Computed values

According to r²SCAN, CuInSnSe4 (Imma, No. 74) (with the lattice vectors of CuInSnS4) has a mean NN distance of 2.376 Å and a Se-site bond length averaged over the 4 nearest neighbours of 2.541 Å.
According to r²SCAN+rVV10, TaIrNi2 (P4/mmm, No. 123) has a cell volume per atom of 12.9 Å³ per atom.
According to HSE, Mg3Nb2S8 (C2/m) has a calculated Eg (direct) of 2.711 eV.
According to HSE, CsK2InBr4 (I4/mmm) (at 2 GPa) has a calculated Eg (direct) of 3.089 eV and an orientationally averaged effective hole mass (harmonic average) of 0.392 mₑ.
At the r²SCAN level, V2CSb (P63/mmc) (+1.5% biaxial strain in the (0001) plane) shows a cell volume per atom of 13.8 Å³ per atom.
At the PET-OMat-S (machine-learned potential) level, W2PdPtNi2 (P4mm) shows a polycrystalline shear modulus in the Voigt-Reuss-Hill approximation of 82.75 GPa, a Young's modulus (Voigt–Reuss–Hill average) of 221.8 GPa, an elastic stiffness coefficient c11 of 390.4 GPa, an elastic stiffness coefficient c12 of 136.9 GPa, an elastic stiffness coefficient c13 of 182.9 GPa and an elastic stiffness coefficient c33 of 303.1 GPa.
At the r²SCAN level, Pb3Hg2S3Te2 (I-4m2, No. 119) shows a calculated Eg (direct) of 1.149 eV.
At the r²SCAN+rVV10 level, Ti5Mo6Cu (Immm, No. 71) shows a ΔHf of 0.07 eV atom⁻¹.